Th(HPO3)2 (space group P-3m1) by r2SCAN+rVV10 → mean Bader basin volume V_Bader of Th 18.6 Å^3, mean Bader basin volume V_Bader of H 10.2 Å^3, mean Bader basin volume V_Bader of P 3.6 Å^3, mean Bader basin volume V_Bader of O 18.0 Å^3
monoclinic C6H16Br4Cu2N2 (space group No. 14) by r2SCAN+rVV10 → mean Bader basin volume V_Bader of N 10.0 Å^3, mean Bader basin volume V_Bader of H 5.3 Å^3, mean Bader basin volume V_Bader of Cu 15.3 Å^3, mean Bader basin volume V_Bader of C 8.1 Å^3, mean Bader basin volume V_Bader of Br 34.7 Å^3
monoclinic PbCu2O2 (space group No. 15) by DFT-r2SCAN → mean Bader basin volume V_Bader of Pb 21.9 Å^3, mean Bader basin volume V_Bader of Cu 14.7 Å^3, mean Bader basin volume V_Bader of O 11.9 Å^3
monoclinic SrCeI4 (space group No. 15) by r2SCAN+U → mean Bader basin volume V_Bader of Sr 21.1 Å^3, mean Bader basin volume V_Bader of Ce 24.4 Å^3, mean Bader basin volume V_Bader of I 47.8 Å^3
tetragonal Ta4NbRu (space group No. 123) by DFT-r2SCAN → mean Bader basin volume V_Bader of Ta 16.8 Å^3, mean Bader basin volume V_Bader of Nb 16.5 Å^3, mean Bader basin volume V_Bader of Ru 19.1 Å^3
orthorhombic NaU2O2Br6 (space group No. 71) by r2SCAN+rVV10 → mean Bader basin volume V_Bader of Na 11.5 Å^3, mean Bader basin volume V_Bader of U 18.5 Å^3, mean Bader basin volume V_Bader of O 16.7 Å^3, mean Bader basin volume V_Bader of Br 39.1 Å^3
Sc5Mg4Pt4 (space group I4/m) by DFT-r2SCAN → mean Bader basin volume V_Bader of Sc 12.8 Å^3, mean Bader basin volume V_Bader of Mg 7.2 Å^3, mean Bader basin volume V_Bader of Pt 39.9 Å^3
La3NbN4 (space group Pmn21) by DFT-r2SCAN → mean Bader basin volume V_Bader of La 24.1 Å^3, mean Bader basin volume V_Bader of Nb 12.8 Å^3, mean Bader basin volume V_Bader of N 17.4 Å^3
monoclinic Ag2Sn3I8 (space group No. 12) by r2SCAN+rVV10 → mean Bader basin volume V_Bader of Ag 23.8 Å^3, mean Bader basin volume V_Bader of Sn 25.2 Å^3, mean Bader basin volume V_Bader of I 46.8 Å^3
Fe2RhO6 (space group P42/mnm) by r2SCAN+U → mean Bader basin volume V_Bader of Fe 7.1 Å^3, mean Bader basin volume V_Bader of Rh 10.1 Å^3, mean Bader basin volume V_Bader of O 11.2 Å^3
La2Al3Si4 (space group Cmce) by DFT-r2SCAN → mean Bader basin volume V_Bader of La 21.2 Å^3, mean Bader basin volume V_Bader of Al 9.4 Å^3, mean Bader basin volume V_Bader of Si 26.9 Å^3
triclinic Zr13Pt2 (space group No. 2) by DFT-r2SCAN → mean Bader basin volume V_Bader of Zr 21.0 Å^3, mean Bader basin volume V_Bader of Pt 29.0 Å^3
rhombohedral CaNi3 (space group No. 166) by DFT-r2SCAN → mean Bader basin volume V_Bader of Ca 12.4 Å^3, mean Bader basin volume V_Bader of Ni 14.8 Å^3
monoclinic Mg3PdO2(BO3)2 (space group No. 12) by DFT-r2SCAN → mean Bader basin volume V_Bader of Mg 4.6 Å^3, mean Bader basin volume V_Bader of Pd 11.0 Å^3, mean Bader basin volume V_Bader of B 1.5 Å^3, mean Bader basin volume V_Bader of O 13.4 Å^3
orthorhombic CaFe4O6 (space group No. 63) by r2SCAN+U → mean Bader basin volume V_Bader of Ca 10.9 Å^3, mean Bader basin volume V_Bader of Fe 8.4 Å^3, mean Bader basin volume V_Bader of O 12.0 Å^3
Ca2Si (space group P63/mmc) by DFT-r2SCAN → mean Bader basin volume V_Bader of Ca 15.7 Å^3, mean Bader basin volume V_Bader of Si 46.5 Å^3
ZrRhIrSn (space group I-4m2) by DFT-r2SCAN → mean Bader basin volume V_Bader of Zr 12.4 Å^3, mean Bader basin volume V_Bader of Rh 17.9 Å^3, mean Bader basin volume V_Bader of Ir 21.2 Å^3, mean Bader basin volume V_Bader of Sn 16.6 Å^3
rhombohedral boron subnitride B13N2 by DFT-r2SCAN → mean Bader basin volume V_Bader of B 6.4 Å^3, mean Bader basin volume V_Bader of N 12.0 Å^3
Fe2MnSi (space group P4/mmm) by DFT-r2SCAN → mean Bader basin volume V_Bader of Fe 11.1 Å^3, mean Bader basin volume V_Bader of Mn 10.6 Å^3, mean Bader basin volume V_Bader of Si 13.7 Å^3
monoclinic Ca5CoO6 (space group No. 12) by r2SCAN+U → mean Bader basin volume V_Bader of Ca 11.3 Å^3, mean Bader basin volume V_Bader of Co 10.9 Å^3, mean Bader basin volume V_Bader of O 14.8 Å^3
clinopyroxene CaCoGe2O6 by r2SCAN+U → mean Bader basin volume V_Bader of Ca 11.7 Å^3, mean Bader basin volume V_Bader of Co 9.2 Å^3, mean Bader basin volume V_Bader of Ge 7.8 Å^3, mean Bader basin volume V_Bader of O 13.9 Å^3
tetragonal Ca2AgAu3Ge4 (space group No. 115) by DFT-r2SCAN → mean Bader basin volume V_Bader of Ca 14.6 Å^3, mean Bader basin volume V_Bader of Ag 20.1 Å^3, mean Bader basin volume V_Bader of Au 26.0 Å^3, mean Bader basin volume V_Bader of Ge 19.6 Å^3
tetragonal Cs2ThIBr5 (space group No. 107) by r2SCAN+rVV10 → mean Bader basin volume V_Bader of Cs 40.7 Å^3, mean Bader basin volume V_Bader of Th 21.0 Å^3, mean Bader basin volume V_Bader of I 48.9 Å^3, mean Bader basin volume V_Bader of Br 41.4 Å^3
tetragonal VFeAu (space group No. 107) by DFT-r2SCAN → mean Bader basin volume V_Bader of V 10.5 Å^3, mean Bader basin volume V_Bader of Fe 12.8 Å^3, mean Bader basin volume V_Bader of Au 20.5 Å^3